formula; space group; system; functional; remark; result; lab value
GeSi2O6; C222; -; GLLB-SC; doubtful; hole effective mass (harmonic mean over directions) 3.574 mₑ; -
ordered Mg0.25Cd0.25Zn0.5O; Amm2; +1.5% strain along the [010] axis, no transverse cell relaxation; GGA-PBE; -; "hole effective mass (harmonic mean over directions) 0.512 mₑ; elastic strain energy 1.320 meV atom⁻¹; axial stress under uniaxial loading (tensile positive) 2.119 GPa"; -
Mg5ZnS6; C2/m; -2% uniaxial strain along [100]; WC; doubtful; hole effective mass (harmonic mean over directions) 0.500 mₑ; -
ordered Ga0.4Al0.6P0.4As0.6; R3m; ε_[1-100] = +3%, uniaxial; DFT-LDA; -; hole effective mass (harmonic mean over directions) 0.190 mₑ; -
MgAl2SnO6 (magnesium aluminum tin oxide); R32; at p = 8 GPa; GGA-PBEsol; -; hole effective mass (harmonic mean over directions) 0.673 mₑ; -
alpha-cristobalite-like carbon dioxide; P41212; -; GGA-PBEsol; -; "hole effective mass (harmonic mean over directions) 1.380 mₑ; Hill-averaged shear modulus G_H 138.8 GPa; isotropic Young's modulus in the Voigt–Reuss–Hill (VRH) scheme 311.0 GPa; C11 354.6 GPa; C12 25.21 GPa; C13 67.39 GPa"; CO2 (solid, Pa-3): Young's modulus = 13.12 GPa (80 K)
InGa5N6 (indium gallium nitride); Cm; -; GLLB-SC; -; hole effective mass (harmonic mean over directions) 0.497 mₑ; -
ZnGeTi2O6; R3; -3% biaxial strain in the (0001) plane, other dimensions held; r2SCAN meta-GGA; -; "hole effective mass (harmonic mean over directions) 3.664 mₑ; average of the two in-plane principal stresses (tension taken as positive) -13.96 GPa"; -